Calculated properties

[r²SCAN+rVV10] a 4-atom Re cluster on α-cristobalite SiO2(101) with 4.9 F per nm², lowest form found, unreacted with the surface (remark: this method missed its lab check; rests on an intact structure that is metastable against reacting with the surface): energy gain per atom on clustering of isolated adatoms (positive if clustering is favourable) = 3.04 eV, ΔE for detaching one adatom to infinite separation on the surface = 5.17 eV, energy per metal atom referenced to the bulk phase of the metal = 4.74 eV, energy released per atom on forming the adsorbed cluster from free gas-phase atoms (positive if exothermic) = 3.22 eV, binding energy relative to separate adsorbed clusters of 2 and 2 atoms (positive if bound) = 5.48 eV
[DFT-HSE06] near-interface O interstitial at Al2O3 on Al0.25Ga0.75N(0001), 0.9 Å into the amorphous Al2O3 from interface 1, the Ga face, (0001), of Al0.25Ga0.75N against Al2O3, bonded to 3 Al at charge +1, bonded to 3 Al at charge -2 (remark: one site in one model; the defect moves or rebonds away from this site): M_tot (spin) for charge state 0 = 0.00 μB, d(O–Al), shortest bond of the O atom, q = 0 = 1.784 Å, net atomic charge on the O atom from IAO population analysis, charge state 0 = -0.87 e
[PBE0-D3(BJ)//ωB97X-D3(BJ)] reactant complex of the gas-phase ligand exchange Ni(acac)2 + Si2H6 → NiH(acac) + CH3C(O)CHC(CH3)OSiH2SiH3, triplet; acac: acetylacetonate (remark: not checked against measurements; a ground state's spin is unsure): relative enthalpy at 298 K (vs. separated reactants) = -22.4 kJ/mol
[RPBE//rev-vdW-DF2] SiH3CH3 on Si-terminated CoSi2(111) with 9.9 Cl atoms per nm² preadsorbed, supercell area of 1.12 nm² (remark: the same calculation in rev-vdW-DF2 missed its lab check on clean surfaces; the surface itself rearranges; the layer has a lower arrangement that the search missed; may include a further rebuilding of the surface): energy of adsorption (negative = exothermic) = 0.11 eV, change in adsorbate binding energy from the clean surface (positive = weakened, negative = strengthened) = -0.02 eV
[DFT-r2SCAN] low-density non-crystalline InGaZnO4 (mass density 4.75 g/cm³), O atom (bonded to 1 In and 2 Ga; 3.39 Å from the defect) at an O vacancy (charge +2; the missing O was bonded to 3 In and 1 Ga; nearest metals In at 2.0 Å, In at 2.2 Å, Ga at 2.4 Å, In at 2.8 Å and Zn at 3.6 Å) (remark: not checked against measurements; a learned potential made the glass; includes a lasting rearrangement of the glass; without the cell's charged background, about 0.2 eV higher per unit of positive charge; with the core hole its sign may differ): initial-state ΔBE(O 1s) vs. the O mean in the defect-free film = -0.08 eV, initial-state O 1s core-level binding energy shift relative to the same atom in the defect-free structure = 0.05 eV
[rev-vdW-DF2] bare Mo(110), band of the antisymmetric Mo-O stretch of O bonded to C and three Mo (one mode per cell) at the reacting site before the step OMe* → O* + CH3* (earlier: OMe is adsorbed alone), 1.1 nm² cell: average bond length for the stretching mode = 2.218 Å
[LAK on r²SCAN geometries] diamond (Fd-3m structure) in which germanium substitutes for 1.56% of the carbon atoms (2.8×10²¹ impurities per cubic centimeter), neutral dopants on a regular lattice, r2SCAN cell of the dopant-free crystal, SOC off (remark: not checked against measurements): number of free charge carriers in the host bands per impurity atom = 0.00
[HSE06 (partly with r²SCAN force constants) + T-matrix] zinc-blende boron phosphide, point defect O(P), charge state +1 (remark: not checked against measurements): f_res,min from the phonon scattering phase shifts, sharp or broad resonance = 11 THz